Calculated properties

Ca₆Mg₅Al [Immm] by DFT (r2SCAN) => elastic stiffness C44 32.2 GPa, elastic stiffness C55 7.6 GPa, elastic stiffness C66 32.0 GPa
CaCoN [P4₂/mmc] by DFT (r2SCAN) => elastic stiffness C11 302 GPa, elastic stiffness C12 37.0 GPa, elastic stiffness C13 49.7 GPa, elastic stiffness C33 150 GPa, elastic stiffness C44 43.8 GPa, elastic stiffness C66 37.3 GPa
MgPd₂Ga₂ [P4/mbm] by DFT (r2SCAN) => elastic stiffness C11 188 GPa, elastic stiffness C12 94.4 GPa, elastic stiffness C13 101 GPa, elastic stiffness C33 159 GPa, elastic stiffness C44 57.5 GPa, elastic stiffness C66 47.2 GPa
C₇H₄S₃ [C2/c] by r2SCAN+rVV10 => elastic stiffness C11 17.5 GPa, elastic stiffness C12 13.2 GPa, elastic stiffness C13 7.6 GPa, elastic stiffness C22 16.5 GPa, elastic stiffness C23 4.3 GPa, elastic stiffness C33 32.6 GPa
LaMgAu₂Zn [I-4m2] by DFT (r2SCAN) => elastic stiffness C11 95.7 GPa, elastic stiffness C12 74.1 GPa, elastic stiffness C13 70.9 GPa, elastic stiffness C33 118 GPa, elastic stiffness C44 31.1 GPa, elastic stiffness C66 21.2 GPa
NiAlIO₆ [P4₂nm] by DFT (r2SCAN) => elastic stiffness C11 279 GPa, elastic stiffness C12 167 GPa, elastic stiffness C13 124 GPa, elastic stiffness C33 437 GPa, elastic stiffness C44 113 GPa, elastic stiffness C66 177 GPa
TaGa₂ [Cmcm] by DFT (r2SCAN) => elastic stiffness C44 80.6 GPa, elastic stiffness C55 154 GPa, elastic stiffness C66 116 GPa
BaZrAs₂ [R-3m] by r2SCAN+rVV10 => elastic stiffness C11 117 GPa, elastic stiffness C12 33.6 GPa, elastic stiffness C13 49.9 GPa, elastic stiffness C33 136 GPa, elastic stiffness C44 58.2 GPa, elastic stiffness C14 23.0 GPa
La₅MgRe₃O₁₆ [P-1] by DFT (r2SCAN) => elastic stiffness C45 7.8 GPa, elastic stiffness C46 3.4 GPa, elastic stiffness C56 4.4 GPa
Mn₅AuS₈ [F-43m] by DFT (r2SCAN) => elastic stiffness C11 78.5 GPa, elastic stiffness C12 75.6 GPa, elastic stiffness C44 33.8 GPa
Y₃Pt₂In₃ [P-62m] by DFT (r2SCAN) => elastic stiffness C11 136 GPa, elastic stiffness C12 70.8 GPa, elastic stiffness C13 68.0 GPa, elastic stiffness C33 112 GPa, elastic stiffness C44 53.6 GPa
Y₄IrTe₂Se [P2/m] by r2SCAN+rVV10 => elastic stiffness C44 48.0 GPa, elastic stiffness C55 39.9 GPa, elastic stiffness C66 39.6 GPa, elastic stiffness C15 -11.2 GPa, elastic stiffness C25 16.1 GPa, elastic stiffness C35 -3.2 GPa